DFT results

According to r2SCAN+U, Mg6ZnVO8 (space group P4/mmm) has a largest atomic magnetic moment of 2.21 Bohr magnetons, a net magnetization of 0.00 T and a lowest energy among non-FM spin configurations, referenced to FM of -60 meV per magnetic atom.
At the DFT-r2SCAN level, NiIr (space group #62) shows a largest atomic magnetic moment of 0.79 Bohr magnetons, a net magnetization of 0.56 T, an absolute DOS spin polarization at EF of 25 % and a lowest energy among non-FM spin configurations, referenced to FM of 8 meV per magnetic atom.
According to DFT-r2SCAN, BaGd7Sc8HO15 (space group #8) (remark: the magnetic order is undecided) has a largest atomic magnetic moment of 6.87 Bohr magnetons, a net magnetization of 0.14 T and a lowest energy among non-FM spin configurations, referenced to FM of -4 meV per magnetic atom.
According to r2SCAN+rVV10, CoAlTe (space group #12) has a largest atomic magnetic moment of 1.81 Bohr magnetons, a net magnetization of 0.00 T and a lowest energy among non-FM spin configurations, referenced to FM of -9 meV per magnetic atom.
According to r2SCAN+U, KCu3Ni3Sc(P2O7)4 (space group P1) has a largest atomic magnetic moment of 1.74 Bohr magnetons, a net magnetization of 0.02 T and a lowest energy among non-FM spin configurations, referenced to FM of -7.4 meV per magnetic atom.
According to r2SCAN+rVV10, Ba(O2)2 (space group #71) has a largest atomic magnetic moment of 0.34 Bohr magnetons, a net magnetization of 0.28 T, an absolute DOS spin polarization at EF of 100 % and a lowest energy among non-FM spin configurations, referenced to FM of 8 meV per magnetic atom.
At the DFT-r2SCAN level, Ga2Cr11S16 (space group #12) (remark: the magnetic order is undecided) shows a largest atomic magnetic moment of 3.21 Bohr magnetons, a net magnetization of 0.00 T, an absolute DOS spin polarization at EF of 0.00 % and a lowest energy among non-FM spin configurations, referenced to FM of -1 meV per magnetic atom.
According to r2SCAN+U, Zn4Fe2O7 (space group #10) has a largest atomic magnetic moment of 3.72 Bohr magnetons, a net magnetization of 0.00 T and a lowest energy among non-FM spin configurations, referenced to FM of -157 meV per magnetic atom.
At the DFT-r2SCAN level, CoNi4Sb4Te (space group #63) shows a largest atomic magnetic moment of 1.45 Bohr magnetons, a net magnetization of 0.00 T, an absolute DOS spin polarization at EF of 0.00 % and a lowest energy among non-FM spin configurations, referenced to FM of -13 meV per magnetic atom.
At the DFT-r2SCAN level, CoMn4N4 (space group #139) (remark: the magnetic order is undecided) shows a largest atomic magnetic moment of 3.39 Bohr magnetons, a net magnetization of 0.14 T, an absolute DOS spin polarization at EF of 33 % and a lowest energy among non-FM spin configurations, referenced to FM of -20 meV per magnetic atom.
At the DFT-r2SCAN level, La12CuIr5O36 (space group #2) (remark: the magnetic order is undecided) shows a largest atomic magnetic moment of 1.06 Bohr magnetons, a net magnetization of 0.00 T, an absolute DOS spin polarization at EF of 0.00 % and a lowest energy among non-FM spin configurations, referenced to FM of -8 meV per magnetic atom.
According to DFT-r2SCAN, SmFe2Si2 (space group #139) (remark: 4f moments left out) has a largest atomic magnetic moment of 2.64 Bohr magnetons, a net magnetization of 0.73 T, an absolute DOS spin polarization at EF of 16 % and a lowest energy among non-FM spin configurations, referenced to FM of 33 meV per magnetic atom.
At the DFT-r2SCAN level, Co2Ni (space group #71) shows a largest atomic magnetic moment of 1.96 Bohr magnetons, a net magnetization of 1.59 T, an absolute DOS spin polarization at EF of 75 % and a lowest energy among non-FM spin configurations, referenced to FM of 142 meV per magnetic atom.
According to r2SCAN+rVV10, Sr2La2Bi3 (space group I213) has a largest atomic magnetic moment of 0.23 Bohr magnetons, a net magnetization of 0.05 T, an absolute DOS spin polarization at EF of 96 % and a lowest energy among non-FM spin configurations, referenced to FM of 8 meV per magnetic atom.
At the r2SCAN+rVV10 level, Cr3Nb5Se20 (space group #6) (remark: the magnetic order is undecided) shows a largest atomic magnetic moment of 2.83 Bohr magnetons, a net magnetization of 0.17 T, an absolute DOS spin polarization at EF of 1 % and a lowest energy among non-FM spin configurations, referenced to FM of 0.0 meV per magnetic atom.
At the DFT-r2SCAN level, Mn3Al2B2 (space group Cmmm) shows a largest atomic magnetic moment of 2.97 Bohr magnetons, a net magnetization of 0.00 T, an absolute DOS spin polarization at EF of 0.00 % and a lowest energy among non-FM spin configurations, referenced to FM of -45 meV per magnetic atom.
According to r2SCAN+U, Ni2TiSi2O8 (space group #7) has a largest atomic magnetic moment of 1.71 Bohr magnetons, a net magnetization of 0.00 T and a lowest energy among non-FM spin configurations, referenced to FM of -3 meV per magnetic atom.
According to DFT-r2SCAN, MnFe5Si4 (space group Cmcm) has a largest atomic magnetic moment of 2.72 Bohr magnetons, a net magnetization of 1.26 T, an absolute DOS spin polarization at EF of 51 % and a lowest energy among non-FM spin configurations, referenced to FM of 7 meV per magnetic atom.
At the r2SCAN+rVV10 level, PaZr4Ti2MoSe16 (space group C2/m) (remark: the magnetic order is undecided) shows a largest atomic magnetic moment of 1.86 Bohr magnetons, a net magnetization of 0.06 T and a lowest energy among non-FM spin configurations, referenced to FM of -3 meV per magnetic atom.
At the r2SCAN+rVV10 level, Sr3Mn2O8 (space group #166) shows a largest atomic magnetic moment of 1.43 Bohr magnetons, a net magnetization of 0.00 T and a lowest energy among non-FM spin configurations, referenced to FM of -6 meV per magnetic atom.
According to DFT-r2SCAN, CuUO2Cl4 (space group #2) (remark: the magnetic order is undecided) has a largest atomic magnetic moment of 0.63 Bohr magnetons, a net magnetization of 0.06 T and a lowest energy among non-FM spin configurations, referenced to FM of 0.0 meV per magnetic atom.
At the r2SCAN+U level, Gd7Cu16TaO32 (space group #1) shows a largest atomic magnetic moment of 6.89 Bohr magnetons, a net magnetization of 0.00 T and a lowest energy among non-FM spin configurations, referenced to FM of -7 meV per magnetic atom.
At the r2SCAN+U+rVV10 level, Cu(NO3)2 (space group #148) shows a largest atomic magnetic moment of 0.69 Bohr magnetons, a net magnetization of 0.10 T and a lowest energy among non-FM spin configurations, referenced to FM of 1 meV per magnetic atom.
According to DFT-r2SCAN, NiRhPt2 (space group #123) has a largest atomic magnetic moment of 1.03 Bohr magnetons, a net magnetization of 0.58 T, an absolute DOS spin polarization at EF of 51 % and a lowest energy among non-FM spin configurations, referenced to FM of 19 meV per magnetic atom.